Calculated properties

DFT (PBEsol) predicts that InAl2P2Sb (P3m1) (+3.6% biaxial strain in the (0001) plane) has an average DOS within approximately ±0.2 eV of the Fermi level of 0.073 states/eV per atom, an E(ε) − E(0) of 21.10 meV atom⁻¹ and a mean in-plane stress σ∥ (positive = tensile) of 3.823 GPa. DFT (PBEsol) gives In2Ag2Se3S (Pm, #6) an average DOS within approximately ±0.2 eV of the Fermi level of 0.056 states/eV per atom. DFT-LDA predicts that Al3InN2Sb2 (Cm, #8) has an average DOS within approximately ±0.2 eV of the Fermi level of 0.239 states/eV per atom. HSE06 hybrid DFT gives In2CuCa (Cmcm, #63) (at 2 GPa) an average DOS within approximately ±0.2 eV of the Fermi level of 0.260 states/eV per atom.